Computed values

formula & space group & method & field gradient Vzz (Pb) [×10²¹ V/m²] & field gradient's asymmetry (Pb) \\
\hline
C$_{16}$H$_{6}$O$_{8}$Pb$_{2}$ & C2/m & r²SCAN+rVV10 & -31.4 & 0.70 \\